- film of β′-NbRu(101) on cubic YIr2(110): r2SCAN+rVV10 work of interfacial separation 4.47 J/m2, shortest nearest-neighbor distance across the interface 2.52 Å, work function of the film minus that of the substrate -0.11 eV
- Mo0.25W0.75Te2/MoTe2 heterobilayer: r2SCAN+rVV10 with HSE06 band edges conduction band step from the bottom layer to the top layer 0.125 eV
- Pa-3 PdAs2(111) on R-3m SnSb2Te4(0001): r2SCAN+rVV10 shortest nearest-neighbor distance across the interface 2.67 Å, interfacial dipole 0.17 eV
- film of orthorhombic Ni3B(010) on trigonal HfSe2(0001): r2SCAN+rVV10 shortest nearest-neighbor distance across the interface 2.20 Å, interfacial dipole -0.65 eV
- TiO2 (I41/amd): dielectric-dependent hybrid r2SCAN theoretical band-gap energy 3.9 eV [observed: TiO2 (phase not stated): band gap = 3.2 eV (pure)]
- film of cubic C(111) on trigonal B2O3(01-11): r2SCAN+rVV10 shortest nearest-neighbor distance across the interface 1.40 Å
- film of η′-Cu6Sn5(001) on cubic CdTe(110): r2SCAN+rVV10 shortest nearest-neighbor distance across the interface 2.52 Å, interfacial dipole -0.08 eV
- ZrAg–β-Ga2O3(-201) interface: r2SCAN interfacial energy per unit area (γ_int) -3.06 J/m2
- V5Si3–Si(110) interface, with segregated Bi: r2SCAN with HSE06 band edges (remark: this method failed its lab check) electron Schottky barrier 0.49 eV, hole Schottky barrier 0.63 eV
- Os(0001) on Si3N4(0001) (β-silicon nitride structure): r2SCAN+rVV10 film–substrate separation 1.75 Å
- film of bcc Mo(110) on tetragonal InGaSb2(100) [zincblende (110)]: r2SCAN+rVV10 (remark: this method failed a lab check: work of separation) work of interfacial separation 2.41 J/m2
- tetragonal CdZnTe2(100) [zincblende (110)] on top of cubic CdSe(110): r2SCAN+rVV10 with dielectric-dependent hybrid r2SCAN band edges (remark: not checked against measurements) valence band step from the substrate to the film 0.84 eV, conduction band step from the substrate to the film 0.89 eV
- film of C15 NdMg2(111) on rhombohedral InF3(0001): r2SCAN+rVV10 (remark: this method failed a lab check: work of separation) work of interfacial separation 2.92 J/m2
- orthorhombic GeS(001) on top of tetragonal CdZnTe2(100) [zincblende (110)]: r2SCAN+rVV10 with HSE06 band edges valence band step from the substrate to the film 0.09 eV, conduction band step from the substrate to the film 0.25 eV
- tetragonal Sr3Ti2O7(001) on top of monoclinic Ta2O5(110): r2SCAN+rVV10 with HSE06 band edges valence band step from the substrate to the film -0.10 eV, conduction band step from the substrate to the film -1.33 eV
- Ge/Al0.1875Ga0.8125As0.75P0.25 on Ge(110): HSE06+SOC (remark: this method failed a lab check: barrier for electrons) conduction band step from the first layer to the second layer 0.204 eV